At the DFT-LDA level, Cd3Pb2Sn3S8 in Pmm2, no. 25 (remark: doubtful: it includes the strain energy of another functional's geometry) shows a mixing energy relative to Pb5Sn3S8 and Cd5Sn3S8 in the Pmm2 structure of 30.34 meV/atom.